Simulation summary

orthorhombic HfPtPd2 (Cmcm), (001) facet, 6.9 Å thick film by HSE06 hybrid DFT (remark: doubtful: it includes the strain energy of another functional's geometry) -> surface energy 1.7 J m-2
tetragonal TiRhCo2 (P4/mmm) by DFT (PBEsol) -> density of states N(E) averaged over approximately E_F ± 0.4 eV 1.286 states/eV per atom
Hf3Se2, neutral V_Se center in a sheet, supercell of 20 atoms, under hafnium-rich conditions by DFT (PBEsol) -> E_f 1.4 eV
monoclinic K2Li3I5 (C2/m), neutral V_K center, supercell of 30 atoms by WC -> theoretical largest energy gap near the Fermi level 3.904 eV, theoretical gap between the highest occupied and lowest unoccupied levels 0.000 eV
orthorhombic Rb2P3 (Fmmm) by DD-r2SCANH -> theoretical largest energy gap near the Fermi level 2.058 eV, theoretical gap between the highest occupied and lowest unoccupied levels 2.058 eV
Sc3Hf4Zr4 (P-1), neutral Hf vacancy (next to 2 Hf, 5 Sc and 5 Zr), 44-atom cell, from the pure elements by r2SCAN meta-GGA -> E_f 2.0 eV
rock-salt thorium mononitride, (001) facet, 15.4 Å thick film by r2SCAN meta-GGA -> density of states N(E) averaged over approximately E_F ± 0.2 eV 0.439 states/eV per atom
Ta8Co (I4/mmm), (110) surface, 6.8 Å film by PET-OMat-S (machine-learned potential) -> surface energy 2.5 J m-2
monoclinic Mo2S3Te (P2/m) by r2SCAN+D3(BJ)+SOC (remark: doubtful: it includes the strain energy of another functional's geometry) -> formation enthalpy -0.8 eV per atom
MgCo3Al2, (110)-oriented film, t ≈ 8 Å, outermost Al atoms replaced with Ga by DFT (PBEsol) -> density of states N(E) averaged over approximately E_F ± 0.2 eV 1.144 states/eV per atom, near-E_F spin polarization -65.48 %, largest on-site spin moment 0.872 μ_B
tetragonal ytterbium oxybromide (P4/nmm), nanosheet, N = 2 layers by optB86b-vdW (remark: 4f levels left out) -> ionization potential (IP) 7.3 eV
SrMgAu (Pnma), (001) surface, 8.9 Å film by r2SCAN meta-GGA -> density of states N(E) averaged over approximately E_F ± 0.2 eV 0.646 states/eV per atom
orthorhombic Rb4Au2SbBi (Amm2), neutral Sb_Bi center, supercell of 32 atoms by B1WC -> theoretical largest energy gap near the Fermi level 1.864 eV, theoretical gap between the highest occupied and lowest unoccupied levels 1.864 eV
tetragonal CrRh8 (I4/mmm), (110) facet, 11.3 Å thick film by DFT (PBEsol) -> surface energy 2.7 J m-2
triclinic AgLiCdSiSe3S (P1) by GW (G₀W₀@r2SCAN) -> optical absorption threshold at 10 per micron 3.613 eV, reflectivity at 589 nm 17.94 %, refractive index at 589 nm 2.470, 589 nm extinction coefficient 0.000, refractive index at 193 nm 2.199, 193 nm extinction coefficient 1.458
monoclinic InAl2Ga2P3As2 (Cm) by r2SCAN meta-GGA -> volume 22 Å^3/atom